formula	space group	case	theory	remark	result	expt.
FeCoNi3	Cmcm	-	DFT (PBEsol)	-	lowest optical phonon at the zone centre (negative if imaginary) 138.8 cm⁻¹	-
K₂LiSb (potassium lithium antimonide)	Cmcm	neutral missing K atom, 32-atom cell	DFT (r2SCAN)	-	mean outward shift of the defect site's first shell of neighbours -0.093 Å; largest shift of a host atom 0.581 Å	-
Y₃CoAlS₇ (yttrium cobalt aluminum sulfide)	P6₃	neutral Al-on-Y antisite defect, 24-atom cell, from the pure elements	SevenNet-l3i5+D3(BJ) (machine-learned potential)	-	formation energy 3.7 eV	-
Eu₂OI₂	Ibam	substitutional F impurity at the O site, 1 in 6	DFT (PBEsol)	-	substitution energy 0.4 eV	-
RhZn2Ga	P63/mmc	neutral C interstitial, 32-atom cell, from the pure elements	PET-OMAD-S (machine-learned potential)	-	formation energy 2.0 eV	-
ZrWN₂ (zirconium tungsten nitride)	P6̄	-	DFT (r2SCAN)	-	lattice constant a 5.273 Å; lattice constant c 5.863 Å	-
reidite (ZrSiO₄)	-	substitutional Ga impurity at the Si site, 1 in 10	r2SCAN+D3(BJ)	doubtful: it includes the strain energy of another functional's geometry	substitution energy 5.1 eV	-
hexagonal-diamond Ge	P63/mmc	Cu substituting for Ge, 1 in 48	DFT (r2SCAN)	-	substitution energy 1.5 eV	-
Sr-Zn-Ga-Sn compound Sr₂Zn₄GaSn₃	P4̄m2	neutral B interstitial, 30-atom cell, from the pure elements	PET-OMat-S (machine-learned potential)	-	formation energy 2.5 eV	-
chalcopyrite AgGaSe₂	-	substitutional Na impurity at the Ag site, 1 in 10	DFT (r2SCAN)	-	theoretical widest gap near the Fermi level 0.950 eV; theoretical gap between filled and empty levels 0.950 eV	undoped AgGaSe2 (I-42d): band gap 1.83 eV (direct)
Ca-Mg-Ga compound Ca₃Mg₂Ga₄	C2/m	-	DFT (PBEsol)	-	lowest optical phonon at the zone centre (negative if imaginary) 45.35 cm⁻¹	-
Y₂TiInN (yttrium titanium indium nitride)	P4/mmm	substitutional vanadium impurity at the Ti site, 16.7% V	HSEsol	-	net spin moment of the cell 11.98 μB; largest spin moment on one atom 2.191 μB	-
CrCo2	Cmcm	(001) surface, 9.8 Å film	DFT (r2SCAN)	doubtful	surface energy 2.0 J/m²	-
Ti₆PtTe₂ (titanium platinum telluride)	P6̄2m	-	PET-MAD-S 1.6 (machine-learned potential)	-	elastic constant C44 60.64 GPa; Poisson's ratio (Hill average) 0.319; longitudinal speed of sound in a polycrystal 5.157 km/s; transverse speed of sound in a polycrystal 2.659 km/s; elastic Debye temperature 337.5 K	-
KOsOCl₄	C2/m	-	rVV10	without LO-TO splitting	highest zone-center phonon 712 cm⁻¹	-
RuAl5	I4/mcm	-	rev-vdW-DF2	-	density of states within about 0.4 eV of the Fermi level 0.460 states/eV per atom	-
Sc4ZrRh5	P4/mmm	(110) surface, 9.1 Å film	r2SCAN+D3(BJ)	-	surface energy 2.1 J/m²	-
CoCr₂Se₄ (cobalt chromium selenide)	C2/m	(001)-oriented surface, 10.9 Å film	DFT (PBEsol)	doubtful: the cells may differ in a second way, such as a distortion that only some of them made, so their differences needn't come from the stated change	surface energy 1.2 J/m²	-
Mn-Fe-Ni compound MnFe₂Ni	P4mm	(110)-oriented surface, 3.4 Å film	hybrid DFT (HSE06)	-	work function 4.2 eV	-
RhAgTe₄ (rhodium silver telluride)	P2/m	neutral missing Te atom (3-fold site), 24-atom cell, from the pure elements	DFT (LDA)	doubtful: it includes the strain energy of another functional's geometry	formation energy 1.9 eV	-
Hf₃Si (hafnium silicide)	I4̄	-	r2SCAN+D3(BJ)-ATM	-	volume 20 Å³ per atom	-
VO₂ (vanadium oxide)	P1̄	(100)-oriented surface, 13.8 Å film	HSEsol	-	largest spin moment on one atom 1.539 μB	-
Mg-Sc-Pt compound Mg₃ScPt₁₂	P4/mmm	neutral Sc-on-Mg antisite defect (site 2 of 2), 32-atom cell, from the pure elements	DFT (PBEsol)	-	formation energy -2.0 eV	-
KAcSeTe	R3m	(112̄0)-oriented surface, 7.0 Å film	hybrid DFT (HSE06)	-	theoretical band gap 2.3 eV	-